Compound; Symmetry; System; Theory; Result
antimony sulfobromide; C2/m; -; r2SCAN+D3(BJ); "length of lattice vector a 12.08 angstrom; unit cell dimension b 3.942 angstrom; c-axis lattice parameter 8.596 angstrom"
AlSi2Y(10-11) surface; P-3m1; t_film = 16.9 Å; MS1; N(E) within ~0.2 eV of EF 0.300 states/eV per atom